First-principles data

With PBEsol+U, we obtain for ordered ZnS0.5Se0.5 [P-4m2] ([001] axis strained uniaxially by -1.2%) a total energy per atom referenced to zero strain of 0.636 meV/atom and a uniaxial stress σ (positive in tension) of -0.533 GPa. With AM05, we obtain for Y2OTe2 [P-6m2] (+1% uniaxial strain along [0001]) a total energy per atom referenced to zero strain of 1.313 meV/atom and a uniaxial stress σ (positive in tension) of 1.615 GPa. Calculations on GaP [R-3m] ((0001) in-plane biaxial strain of +0.75%) with r²SCAN yield a total energy per atom referenced to zero strain of 1.340 meV/atom and a mean in-plane normal stress in the tension-positive convention of 1.413 GPa. With DFT-LDA, we obtain for SnSi5C6 [P3m1] (-3% uniaxial strain along [11-20]) a total energy per atom referenced to zero strain of 13.37 meV/atom and a uniaxial stress σ (positive in tension) of -13.22 GPa.